{"compound": "V2AlC", "space_group": "P63/mmc", "system": "Na migration by the vacancy mechanism, on Al's site, paired with a vacancy of Al", "method": "r2SCAN", "remark": "this method missed its lab check; diffusion in real samples may be far faster", "activation energy of diffusion with equilibrium vacancies (against bulk Al) [eV]": 3.90}
{"compound": "GaN (10-10) slab with every top Ga bonded to one F and every top N to one H, after 3.0 N/nm² were exchanged, each N for 3 F", "system": "cell area 0.99 nm²", "method": "HSE06//r²SCAN+rVV10", "remark": "a rebuilt layer, which a real surface needn't reach", "highest occupied level of the slab's upper half (relative to vacuum) [eV]": -9.11, "lowest unoccupied level of the slab's upper half (relative to vacuum) [eV]": -5.26}
{"compound": "vapor-phase reaction of the amidinate Rh(Me-amd)(CO)2 with PH3 yielding RhH(Me-amd)(PH2)(CO)2", "system": "Me-amd: N,N'-dimethylacetamidinate", "method": "PBE0-D3(BJ)//ωB97X-D3(BJ)", "remark": "the same calculation in ωB97M-V missed its lab check on activation energies", "activation enthalpy at 298 K (from separated reactants, singlet path) [kJ/mol]": 54.4}
{"compound": "vapor-phase conversion of IrH(PF3)4 and CH3 into Ir(PF3)4 and CH4 by an abstraction mechanism", "method": "transition-state theory with Eckart tunneling on PW6B95-D3(BJ)//ωB97X-D3(BJ)", "remark": "not checked against measurements; overstated, as the saddle lies below the reactants; strong spin-orbit coupling is left out", "log10 of the rate constant in cm³ molecule⁻¹ s⁻¹ (100 °C, high-pressure limit)": -12.7, "log10 of the rate constant in cm³ molecule⁻¹ s⁻¹ (200 °C, high-pressure limit)": -12.8, "log10 of the rate constant in cm³ molecule⁻¹ s⁻¹ (300 °C, high-pressure limit)": -12.9, "log10 of the rate constant in cm³ molecule⁻¹ s⁻¹ (400 °C, high-pressure limit)": -12.9}
{"compound": "O at a subsurface interstitial site of the Al/Ru-terminated RuAl(110) surface", "system": "8 O adatoms per cell (10.5 nm⁻²), the most weakly bound one moved to its preferred subsurface site no deeper than 2.15 Å while the rest remain adsorbed", "method": "rev-vdW-DF2", "vibrational frequency of O in the fixed host (lowest of three modes) [cm⁻¹]": 359, "vibrational frequency of O in the fixed host (middle of three modes) [cm⁻¹]": 429, "vibrational frequency of O in the fixed host (highest of three modes) [cm⁻¹]": 468}
{"compound": "non-crystalline In-Ga oxide of metal composition In:Ga = 3:1", "system": "O atom (bonded to 4 In at 2.15 to 2.44 Å), no defects, quench #8", "method": "r2SCAN", "remark": "such values missed their lab check; a learned potential made the glass; the sign means little, as η is near 1", "quadrupole coupling C_Q of ¹⁷O [MHz]": 2.60, "field-gradient asymmetry η": 0.97}
{"compound": "a-SiO2 (normal density, bond-switching model)", "system": "reaction Si-O + HCl → Si-Cl + H-O of one molecule with one Si-O bond, one representative site, d(Si–O) = 1.61 Å, ∠Si–O–Si = 146°, attacked Si bound to 4 O, leaving O to 2 Si", "method": "r²SCAN on r²SCAN+rVV10 geometries", "remark": "barely checked against measurements; the glass is a bond-switching model; probably about 0.2 eV too low, to judge by coupled cluster on molecules; the attacked bond doesn't fully break", "transition-state energy (relative to the free gas and the empty glass) [eV]": 2.08, "activation barrier (from the molecule's lowest state beside the bond) [eV]": 1.11}
{"compound": "non-crystalline In-Ga oxide of metal composition In:Ga = 1:5", "system": "Ga atom (neighbours O at 1.84, 1.84 and 1.86 Å; H at 1.67 and 1.93 Å; nearest metal In at 2.91 Å; 1.61 Å from the defect) at an O vacancy holding two H (charge 0; as two H on metals; the missing O was bonded to 1 In and 2 Ga; nearest metals Ga at 1.6 Å, Ga at 2.1 Å, In at 2.4 Å, Ga at 3.2 Å and Ga at 3.6 Å)", "method": "LAK ΔSCF on r²SCAN geometries", "remark": "not checked against measurements; a learned potential made the glass", "core-level Ga 2p binding-energy shift (relative to its element's mean in the defect-free film) [eV]": -0.46}
{"compound": "aqueous oxidation of the Si-H bond of Si(OH)3-H by peracetic acid with HF", "system": "3 more explicit waters, c(etchant) = 1 mol/L, etchant preassembled, oxidation in multiple steps", "method": "ωB97M-V/SMD//B3LYP-D4", "remark": "this method missed its lab check", "Gibbs energy barrier at 25 °C (largest rise from the reactants or any minimum reached first) [kJ/mol]": 103.3, "log10 of the Eyring rate per bond in s⁻¹ (25 °C, 1 mol/L of preassociated etchant)": -5.3}
{"compound": "diamond cubic Si", "space_group": "Fd-3m", "system": "Au-Te pair (Au_{Si}–Te_{Si}), charge 0, spin 1/2, about Cs symmetry, nucleus: Au with 3 Si at 2.35 to 2.38 Å and 1 Te at 2.75 Å, part of the defect and with the most spin", "method": "HSE06", "remark": "transition-metal guests' couplings missed their lab check; the orbital term is left out, and may be large", "principal ¹⁹⁷Au hyperfine value (smallest in size) [MHz]": -4.13, "principal ¹⁹⁷Au hyperfine value (middle in size) [MHz]": -61.7, "principal ¹⁹⁷Au hyperfine value (largest in size) [MHz]": -70.0, "core-polarization part of the isotropic ¹⁹⁷Au hyperfine coupling [MHz]": -5.10}
{"compound": "bare bixbyite In2O3(111)", "system": "reaction In* + CH3OH(g) → In(OCH3)* + H* (on O) at a top In atom (originally bonded to 5 O), 1.78 nm² cell", "method": "r²SCAN+rVV10", "remark": "not checked against measurements; a state may be metastable", "reaction energy of the ligand's uptake [eV]": -1.60}
{"compound": "orthorhombic (Pca2_1) Hf0.5Zr0.5O2(001) ferroelectric capacitor with Mo(110) electrodes at zero bias", "system": "8 cation planes thick, ordered alloy, bcc Mo strained to fit the film, abrupt single-domain model, polarization counted from cubic fluorite, with Ta in place of the metal of the electrode's first plane at its top interface, polarized toward the top interface, planes counted from the interface that the polarization points away from", "method": "r²SCAN+rVV10", "remark": "not checked against measurements", "density of states at the Fermi level in cation plane 7 [per eV per cation]": 0.013, "density of states at the Fermi level in cation plane 8 [per eV per cation]": 0.23}
{"compound": "elementary step *CH3OH → *CH3O + *H on Rh(111) in the presence of 1.9 adsorbed MeCp per nm²", "system": "A = 1.57 nm²", "method": "optB88-vdW//rev-vdW-DF2", "remark": "the same calculation in rev-vdW-DF2 missed its lab check on clean surfaces' barriers", "activation barrier from the adsorbed reactant [eV]": 0.65, "reverse activation barrier from the separately adsorbed products [eV]": 0.76}
{"compound": "tausonite (SrTiO3)", "system": "Na atom occupying a Ti lattice site (Na_{Ti})", "method": "r²SCAN with HSE06 band edges", "remark": "a charge may not be stable; the host's gap is unsure; the carriers probably lie mostly on the host's atoms", "transition level above valence band (+1/-3) [eV]": 0.80, "transition level below conduction band (+1/-3) [eV]": 2.54}
{"compound": "phosphosilicate glass (PSG) with P:Si = 1:8 (Si32P4O74 model)", "system": "reaction Si-O + H2S → Si-SH + H-O of one molecule with one Si-O bond, one bond selected for low ETS, r = 1.62 Å, CN(attacked Si) = 4 O, CN(leaving O) = 2 Si, θ(Si–O–Si) = 132°", "method": "PBE0-D3(BJ) on r²SCAN+rVV10 geometries", "remark": "not checked against measurements; the glass is a bond-switching model", "energy of the molecule beside the bond before it reacts (relative to the free gas and the empty glass) [eV]": -0.22}
{"compound": "surface step HCOOH* + O* → HCOO* + OH* on an Ru(0001) slab carrying 5.9 preadsorbed O atoms per nm²", "system": "A = 1.02 nm²", "method": "harmonic transition-state theory on rev-vdW-DF2", "remark": "this method missed its lab check on clean surfaces' barriers", "log10 of the forward rate constant in s⁻¹ (200 °C, per site at unit coverages)": 10.8, "log10 of the forward rate constant in s⁻¹ (300 °C, per site at unit coverages)": 11.1, "log10 of the forward rate constant in s⁻¹ (400 °C, per site at unit coverages)": 11.4, "log10 of the backward rate constant in s⁻¹ (300 °C, per site at unit coverages)": 8.4}
{"compound": "3-atom tin nucleus on the clean TiC(100) surface", "system": "unreacted adsorbed state", "method": "r²SCAN+rVV10", "remark": "this method missed its lab check", "energy of the heaped or upright form less the flat-lying form [eV]": 2.06}
{"compound": "the reaction N2H4* → 2 NH2* on Mo(321) precovered with 2.7 CH2CHCH2 per nm²", "system": "1.11 nm² cell", "method": "rev-vdW-DF2", "N-N distance in the transition state (breaking bond) [Å]": 1.66, "magnitude of the transition state's imaginary frequency (rigid slab) [cm-1]": 521, "net Bader charge on the adsorbate in the transition state [e]": -0.14, "zero-point correction to the forward barrier [eV]": -0.08}
{"compound": "Pca2₁ ZrO2 with 6.25% Ba on cation sites, compensated by vacancies on 3.12% of O sites", "system": "+2% biaxial strain relative to the polar phase's (111) plane, lowest-energy orientation for this phase, one Zr30Ba2O62 SQS cell", "method": "r2SCAN", "remark": "not checked against measurements; the best-oriented polar phase is strongly distorted", "shortest edge of the pseudocubic cell [Å]": 5.125, "middle edge of the pseudocubic cell [Å]": 5.197, "longest edge of the pseudocubic cell [Å]": 5.323}
{"compound": "aqueous cleavage of the Sn-O bond of Sn(CH3)2(OH)-OSn(OH)2CH3 (a cluster model of a tin-oxo resist) by HF with H3O⁺", "system": "extra explicit H2O: 3, etchant: 1 mol/L, preassociated, pathway: metal binds incoming ligand first", "method": "ωB97M-V/C-PCM//B3LYP-D4", "remark": "this method missed its lab check; a lower path may exist; the metal has fewer neighbors than in many solids, so may react far more easily than its film; the metal may hold too few waters; ωB97M-V's barriers on metals are below measured ones; forms with a further bridge, which can be much lower, were left out", "Gibbs energy barrier at 25 °C (largest rise from the reactants or any minimum reached first) [kJ/mol]": 25.9, "log10 of the Eyring rate per bond in s⁻¹ (25 °C, 1 mol/L of preassociated etchant)": 8.3}
{"compound": "an O vacancy near the interface of amorphous SiO2 on β-Ga2O3(-201)", "system": "1.0 Å into the β-Ga2O3 from interface 1, at a site bonded to 3 Ga, Fermi level at the VBM of β-Ga2O3, against O2 molecules", "method": "HISS", "remark": "one site in one model; not checked against measurements", "formation energy (charge +2) [eV]": -1.59, "formation energy (charge +1) [eV]": 1.70, "formation energy (charge 0) [eV]": 4.66}
{"compound": "a Si vacancy near the interface of nitrided SiO2 on the polar faces of 4H-SiC", "system": "6.4 Å into the 4H-SiC from interface 2, the C face, (000-1), of 4H-SiC against nitrided SiO2, at a site bonded to 4 C", "method": "HISS", "remark": "one site in one model; the same calculation in HSE06 missed its lab check", "effective correlation energy U (charge -2) [eV]": 0.35, "effective correlation energy U (charge -3) [eV]": 0.50}
{"compound": "a-In–Ga–Zn–O with cation ratio In:Ga:Zn = 2:1:1", "system": "Zn atom (bonded to 4 O; 3.36 Å from the defect) at an O vacancy with one H 2.1 Å away (charge -1; as H on metal; the missing O was bonded to 2 Ga and 1 Zn; the metals nearest to the vacant site are Ga at 1.6 Å, Zn at 1.9 Å, Ga at 1.9 Å, Ga at 2.7 Å and Zn at 3.4 Å)", "method": "HSE06 on r²SCAN geometries", "remark": "such values missed their lab check; a learned potential made the glass; it may ionize in a larger cell; metals trap two of the electrons, and in HSE06 such forms are almost never as stable as charge +1", "quadrupole coupling C_Q of ⁶⁷Zn [MHz]": -8.1}
{"compound": "amorphous In-Ga-Zn oxide (In:Ga:Zn = 2:1:2)", "system": "In atom (with a share of the trapped electrons; neighbours O at 2.21, 2.22, 2.34 and 2.64 Å; nearest metal Ga at 3.09 Å; 1.89 Å from the defect) at an O vacancy (charge 0; the missing O was bonded to 2 In and 1 Zn; nearest metals In at 1.9 Å, Zn at 2.3 Å, Zn at 2.6 Å, In at 2.7 Å and Zn at 3.2 Å)", "method": "r2SCAN", "remark": "a learned potential made the glass; it may ionize in a larger cell", "gain of s electrons in the atom's sphere (relative to the same atom without the defect)": 0.26}